{"formula": "one F atom on free-standing graphene with a six-atom hole (one ring) whose 6 rim atoms each carry one F", "xc": "RPBE-D3(0) on r²SCAN+rVV10 geometries", "remark": "r2SCAN+rVV10 missed the one such barrier measured; the atom probably desorbs more easily than it passes; changing places with one of the sheet's atoms may be far easier; changing places with one of the sheet's atoms is probably far easier; partly strain, at r2SCAN+rVV10's lattice constant", "sheet-crossing barrier Eb referenced to the landing site [eV]": 2.55}
{"formula": "bare cubic TaN(100), distorted", "case": "surface Ta atom (bonded to 5 N, and to S of the adsorbate; 0.6 Å below the adsorbate-free surface's top heavy atom) beside intact adsorbed BuSH, coverage 0.65 per nm²", "xc": "r²SCAN+rVV10", "remark": "the thin slab distorts; the surface is metastable, as it has a lower form", "shortest Ta-N bond distance [Å]": 2.19, "distance from Ta to its farthest bonded N neighbor [Å]": 2.33, "distance from surface Ta to the bonded S atom of the adsorbate [Å]": 2.63}
{"formula": "bilayer of α-In2Se3-type Al2Se3 (fourfold side up) on α-In2Se3-type Al2Se3 (fourfold side down) midway between AbBcA BcAaB and AbBcA CaBbC stacking", "case": "stacking sequence read from the bottom up, capital letters denote anions", "xc": "LDA", "remark": "not checked against measurements", "energy above the AbBcA BcAaB stacking [meV per unit cell]": 18.79, "spacing of the atomic planes bounding the van der Waals gap [Å]": 3.266}
{"formula": "wz-AlN:Zn,Ti with 16.7% Zn and 16.7% Ti as percentages of all cation sites", "case": "(0001) thin film, in-plane biaxial strain -3%, one Al32Zn8Ti8N48 quasirandom supercell, homogeneous ferroelectric switching along the path through the planar h-BN-like configuration", "xc": "PBEsol", "remark": "not checked against measurements", "polarization reversal barrier [meV per formula unit]": 527.4, "energy of the switched state relative to the initial state, with the dopant sites unchanged [meV per formula unit]": -1.9, "Ps along c (ΔP/2) [μC cm⁻²]": 143.5}
{"formula": "CO2 adsorbate on a hydroxylated In2O3(111) surface (bixbyite structure) with a bridging OH coverage of 3.4 per nm²", "case": "molecularly adsorbed at 0.56 per nm²", "xc": "ωB97M-V//r²SCAN+rVV10", "remark": "not checked against measurements; a bond of the surface opens", "E_ads (negative for stable adsorption) [eV]": -1.01}
{"formula": "wurtzite AlN", "sg": "P63mc", "case": "Y on Al's site next to Zr on Al's site, charge 0, spin 1/2, about Cs symmetry, nucleus: Zr with 5 N at 2.05 to 2.72 Å, part of the defect and with the most spin", "xc": "r²SCAN on HSE06 geometries", "remark": "hardly checked against measurements for such a metal; the orbital term is left out, and may be large; the isotropic part lacks core polarization; in a test radical the isotropic part was over 25% off the all-electron value", "axial hyperfine parameter b of ⁹¹Zr (defined by A∥ = a + 2b) [MHz]": 13.4}
{"formula": "fluorinated (110) surface of rutile SnO2 bearing 9.3 F atoms per nm²", "case": "reaction Sn(HCOO)4* → Sn vacancy + Sn(HCOO)4(g) at a top Sn atom (originally bonded to 5 O and 1 F), in-plane supercell area: 1.29 nm2", "xc": "RPBE//r²SCAN+rVV10", "remark": "not checked against measurements; a state may be metastable; sensitive to the slab's thickness", "energy required for desorption of the etch product [eV]": -0.20}
{"formula": "hexagonal boron nitride", "case": "N on the B site neighboring an interstitial H atom, at the measured lattice, charge -2, spin 1/2, about C1 symmetry, nucleus: N with 1 N at 1.35 Å and 2 B at 1.44 to 1.51 Å, 1.35 Å from the atom with the most spin", "xc": "HSE06", "a_iso(¹⁴N) [MHz]": 44.1, "dipolar hyperfine coupling T of ¹⁴N (A∥ = A_iso + 2T) [MHz]": 20.7, "¹⁴N NQCC [MHz]": 3.57, "EFG asymmetry parameter η": 0.22, "Voronoi atomic spin population ρ [electrons]": 0.345, "l = 0 projected spin population in the atom's PAW sphere [electrons]": 0.019}
{"formula": "interstitial-type H defect near the interface of an orthorhombic Hf0.5Zr0.5O2(100) layer on non-crystalline SiO2", "case": "depth of 1.8 Å in amorphous SiO2 from interface 1, 1 O neighbor(s) in charge state +1, 1 Si neighbor(s) in charge state -1", "xc": "r²SCAN", "remark": "one site in one model; the H stays a proton, with its electrons on the stack's own atoms; its depth differs with its charge; the same calculation in HSE06 missed its lab check", "effective electron correlation energy, U_eff, of the defect in charge state 0 [eV]": -2.91}
{"formula": "amorphous Ga2O3", "case": "O atom (bonded to 3 Ga; 2.66 Å from the defect) at an O vacancy holding two H (charge 0; as two H on metals; the missing O was bonded to 3 Ga; nearest metals Ga at 1.7 Å, Ga at 2.1 Å, Ga at 2.9 Å, Ga at 3.2 Å and Ga at 3.5 Å)", "xc": "LAK on r²SCAN geometries", "remark": "such values missed their lab check; a learned potential made the glass", "nuclear quadrupole coupling constant C_Q of ¹⁷O [MHz]": 5.92}
{"formula": "rearranged form of amorphous Al2O3 with OH, then modified (added HF: 1.8 per nm²)", "case": "recoil ejection of AlF2 from the surface, kick along the outward normal to the group AlF2 as a whole, which has 2 Al-O bonds to the surface and whose Al lies 1.68 Å below the highest atom, 1.11 nm² cell at 0 K", "xc": "r²SCAN", "remark": "not checked against measurements; a learned potential made the glass", "energy cost of removing a neutral AlF2 group with both fragment and surface held rigid [eV]": 8.37}
{"formula": "gas-phase abstraction reaction of Zn(C2H5)2 with NH2 to give Zn(C2H4)(C2H5) and NH3", "xc": "ωB97X-D3(BJ)", "ΔS_rxn at 298 K and 1 bar [J/(mol K)]": 0.4, "zero-point vibrational energy contribution to the heat of reaction [kJ/mol]": 2.5}
{"formula": "monoclinic ZrO2", "sg": "P21/c", "case": "Ga on Zr's site next to Nb on Zr's site, charge +1, spin 1/2, about C1 symmetry, nucleus: Nb with 7 O at 1.93 to 2.31 Å, part of the defect, 4.1 Å from the atom with the most spin", "xc": "DD-PBE0 on HSE06 geometries", "remark": "a lower, rearranged state exists", "Voronoi atomic spin population ρ [electrons]": -0.001}
{"formula": "antipolar orthorhombic (Pbca) ZrO2 doped with 6.25 cat.% Ga, charge-compensated by oxygen vacancies on 1.56% of the O sites", "case": "Zr30Ga2O63 SQS supercell, one configuration, matched to the polar phase's (001) plane at -1% biaxial strain, own lowest-energy orientation", "xc": "LDA", "remark": "not checked against measurements", "energy relative to the polar orthorhombic Pca2_1 film [meV per formula unit]": -1.4}
{"formula": "rhombohedral indium gallium zinc oxide", "sg": "No. 160", "case": "Mg substitutional on Ga, ordered model, q = -1, n_def = 1×10²⁰ cm⁻³, T = 300 K, BTE-RTA without phonon-carrier scattering", "xc": "HSE06 (partly with r²SCAN force constants) + T-matrix and Boltzmann transport", "remark": "the same calculation in r2SCAN missed its lab check on dopants that give free carriers; the defect's scattering is probably a little low; the real, disordered material conducts heat much less well", "phonon mean free path Λ corresponding to a normalized cumulative thermal conductivity of 50% [nm]": 150}
{"formula": "gas-phase dissociation W(C2Me2)(CO)5⁻ (in loosely held pieces) → W(C2Me2)(CO)4⁻ + CO", "case": "C2Me2: 2-butyne", "xc": "ωB97M-V//ωB97X-D3(BJ)", "remark": "not checked against measurements", "D(0 K) [eV]": 0.60}
{"formula": "amorphous InZnO_x (In/Zn = 1/5)", "case": "O atom (bonded to 3 In and 1 Zn; 3.39 Å from the defect) at an O vacancy (charge 0; the missing O was bonded to 1 In and 3 Zn; nearest metals In at 2.1 Å, Zn at 2.2 Å, Zn at 2.5 Å, Zn at 2.7 Å and Zn at 3.1 Å)", "xc": "r²SCAN", "remark": "such values missed their lab check; a learned potential made the glass; it may ionize in a larger cell; the sign means little, as η is near 1", "nuclear quadrupole coupling constant C_Q of ¹⁷O [MHz]": 2.43, "EFG asymmetry parameter η": 0.93}
{"formula": "GaN(10-10) surface with one terminal Ga-F bond per top-layer Ga and one terminal N-H bond per top-layer N", "case": "etch step *Ga + *NH + HCl(g) + H2O(g) → *Ga-Cl + *NH-H + H2O(g) (HCl splitting its H-Cl bond over Ga and NH, with H2O as the proton's relay), lateral cell size: 0.99 nm²", "xc": "transition-state theory on RPBE//r²SCAN+rVV10", "remark": "not checked against measurements; a barrierless path may exist", "base-10 logarithm of the first-order rate constant in s⁻¹ for reaction of the adsorbed reactant at 25 °C": -27.2, "base-10 logarithm of the first-order rate constant in s⁻¹ for reaction of the adsorbed reactant at 250 °C": -11.2}
{"formula": "oxygen interstitial near the heterointerface of an amorphous HfO2 film on amorphous Al2O3", "case": "0.9 Å deep in the amorphous Al2O3 measured from interface #2, number of bonds: 2 to O for charge +2 e, 2 to Al and 2 to Hf for charge -2 e", "xc": "HISS", "remark": "one site in one model; includes a wider rearrangement of the stack; the defect moves or rebonds away from this site; not converged with the cell's size; its depth differs with its charge; the same calculation in HSE06 missed its lab check", "effective electron correlation energy, U_eff, of the defect in charge state 0 [eV]": 1.73}
{"formula": "interstitial H close to the interfaces between SiO2 and both polar basal faces of 4H-SiC (model 3)", "case": "Si-face 4H-SiC(0001)/SiO2 interface 1, 4.9 Å on the 4H-SiC side, 1 C + 1 Si coordination for charge +1, 3 Si coordination for charge -1", "xc": "HSE06", "remark": "one site in one model; a metastable level; this method missed its lab check", "optical transition level for charge 0 → -1 above EV of 4H-SiC [eV]": 2.00, "Franck-Condon relaxation energy in charge state -1 after the vertical transition from 0 [eV]": 0.77, "optical transition level for charge -1 → 0 above EV of 4H-SiC [eV]": 0.59, "Franck-Condon relaxation energy in charge state 0 after the vertical transition from -1 [eV]": 0.65, "offset ΔQ of the potential energy minima in the configuration coordinate diagram, 0/-1 [amu^½ Å]": 1.1}
{"formula": "zincblende gallium phosphide", "sg": "No. 216", "case": "N substitutional on P neighboring a missing Ga atom, charge -2, spin 1/2, about C1 symmetry, nucleus: N with 3 Ga at 1.91 Å, part of the defect, 4.11 Å from the atom with the most spin", "xc": "DD-PBE0 on HSE06 geometries", "a_iso(¹⁴N) [MHz]": -0.10, "dipolar hyperfine coupling T of ¹⁴N (A∥ = A_iso + 2T) [MHz]": 0.15, "¹⁴N NQCC [MHz]": -3.46, "Voronoi atomic spin population ρ [electrons]": 0.003}
{"formula": "CH2CHCH on Al-terminated NiAl(100)", "xc": "rev-vdW-DF2", "remark": "this method missed its lab check", "formation energy with CH4(g) and H2(g) as reference states [eV]": 1.83}
{"formula": "tetragonal ordered Ga0.5Al0.5Sb", "sg": "No. 115", "case": "interstitial Co atom, ordered alloy", "xc": "r²SCAN+rVV10", "net atomic charge of Co from Bader analysis, defect charge state +1 [e]": 0.20, "net atomic charge of Co from Bader analysis, defect charge state 0 [e]": -0.11}
{"formula": "interstitial hydrogen near the interface of an Al2O3 layer on In-terminated InAs(001)", "case": "0.9 Å into the amorphous Al2O3 from interface 2, the lower cation-terminated (001) face of InAs against Al2O3, bonded to 1 O at charge +1, bonded to 1 Al at charge -1", "xc": "HSE06", "remark": "one site in one model; one charge is only metastable; includes a wider rearrangement of the stack; not converged with the cell's size; its depth differs with its charge; this method missed its lab check; includes rebonding", "offset ΔQ of the potential energy minima in the configuration coordinate diagram, +1/-1 [amu^½ Å]": 17.5}
{"formula": "the intermediate in the aqueous cleavage of the Si-O bond of Si(OSiH3)(OH)2-OH (a cluster model of SiO2) by acid hydrolysis with H3O⁺", "case": "3 further explicit waters, etchant at 1 mol/L, associative path; at this point: adduct", "xc": "ωB97M-V/SMD//B3LYP-D4", "Wiberg bond index of the Si–O bond to the leaving group": 0.46, "net atomic charge of the silicon centre from intrinsic atomic orbitals [e]": 1.90, "IAO partial charge of the leaving oxygen atom [e]": -0.71}
{"formula": "cubic carbon", "sg": "No. 227", "case": "hydrogen interstitial at the 90° Shockley partial, Burgers vector 1/6⟨112⟩, line along ⟨110⟩, glide plane (111), core structure: glide set, with the double-period reconstruction, one defect per 10.1 Å of line", "xc": "r²SCAN", "remark": "not checked against measurements", "ε(+1/0) − E_VBM,bulk at the core [eV]": 0.51, "ε(0/-1) − E_VBM,bulk at the core [eV]": 2.88, "charge transition level ε(+1/0) in the bulk, relative to the VBM [eV]": 1.00, "charge transition level ε(0/-1) in the bulk, relative to the VBM [eV]": 3.39}
{"formula": "orthorhombic zirconium disilicide", "sg": "No. 63", "case": "interstitial Ni atom", "xc": "RPBE on r²SCAN geometries", "remark": "not checked against measurements", "heat of solution of Ni from bulk nickel [eV]": -0.94}
{"formula": "clean W(110) surface", "case": "one impact of a neutral 75 eV Ar atom, impacting along the normal, in-plane distances 0.87 Å from the uppermost W and 0.84 Å from an W 2.1 Å below the top, at 0 K", "xc": "r²SCAN molecular dynamics", "remark": "one trajectory, not a mean", "kinetic energy of the scattered Ar [eV]": 25.17, "fraction of incident energy retained by the reflected Ar [%]": 33.6, "angle of reflection θr of Ar relative to the normal [°]": 26, "angular deflection of the scattered argon from its initial direction [°]": 154}
{"formula": "clean (010) face of orthorhombic NiSi (Pnma, shortest axis b)", "case": "C atom (bonded to H and 2 C; one of 2 alike) of intact adsorbed RuCp2, 0.89 nm⁻² coverage", "xc": "r²SCAN ΔSCF on r²SCAN+rVV10 geometries", "remark": "not checked against measurements; the thin slab distorts; the surface is metastable, as it has a lower form; partly dissociated, with a bond stretched by over 18%", "work-function-corrected C 1s BE shift (adsorbate-free surface Φ added) relative to C bonded to H, 2 C and Ru in gas-phase Ru(C5H5)2 [eV]": -1.16, "initial-state part of the C 1s shift (relative to C bonded to H, 2 C and Ru in gaseous RuCp2, after adding the adsorbate-free surface's work function) [eV]": 0.84, "final-state (screening) part of the C 1s shift (relative to C bonded to H, 2 C and Ru in gaseous RuCp2, after adding the adsorbate-free surface's work function) [eV]": -2.00}
{"formula": "hexagonal scandium", "sg": "No. 194", "case": "cleavage fracture on (10-10) planes, bulk interplanar distance at the cut d = 1.92 Å", "xc": "r²SCAN", "remark": "a lower, probably false magnetic state was set aside", "unrelaxed separation energy at an opening displacement of 1.05 Å [J m⁻²]": 0.942, "unrelaxed separation energy at an opening displacement of 1.4 Å [J m⁻²]": 1.348, "unrelaxed separation energy at an opening displacement of 1.9 Å [J m⁻²]": 1.825, "unrelaxed separation energy at an opening displacement of 2.6 Å [J m⁻²]": 2.263, "unrelaxed separation energy at an opening displacement of 3.6 Å [J m⁻²]": 2.549, "rigid separation energy in the large-separation limit [J m⁻²]": 2.680}
{"formula": "fluorinated anatase TiO2(001), with 4.7 terminal F per nm²", "case": "recoil ejection of TiF from the surface, TiF launched outward along the surface normal with 15.42 eV, all its atoms at one velocity, 4 Ti-O surface bonds, Ti 1.45 Å below the highest atom, 1.28 nm² cell at 0 K, single run, the outgoing fragment being the kicked atoms with any ligands still hanging on, minus any that broke away", "xc": "r²SCAN molecular dynamics", "departing fragment's kinetic energy normal to the surface at 8.05 fs [eV]": 13.94, "departing fragment's kinetic energy normal to the surface at 16.15 fs [eV]": 11.33, "departing fragment's kinetic energy normal to the surface at 26 fs [eV]": 7.99, "departing fragment's kinetic energy normal to the surface at 37.24 fs [eV]": 4.85, "departing fragment's kinetic energy normal to the surface at 53.52 fs [eV]": 2.69, "departing fragment's kinetic energy normal to the surface at 74.21 fs [eV]": 1.70}
{"formula": "SiO2 layer on Si0.75Ge0.25(001) strained to match silicon in-plane", "case": "Si dangling bond (backed by two Si and one Ge, a centre of the Pb family) near the interface, 0.9 Å into the Si0.75Ge0.25 from interface 1, total charge -1, reaction: Si-H → bare Si + H in a nearby bond", "xc": "HSE06", "remark": "one path at one site in one model; the bonds that change differ from those named; the products have a lower arrangement; this method missed its lab check", "energy of the final state relative to the neutral passivated site alone and an electron at the conduction edge of Si0.75Ge0.25 [eV]": 2.65}